compound & symmetry & case & method & RPBE energy relative to the lower-energy structure reported for its trial [meV/atom] \\
\hline
rock-salt HfN & Fm-3m & compare: structure & RPBE against the same structure & 24 \\
rock-salt SnAs & Fm-3m & compare: structure & RPBE against the same structure & 60 \\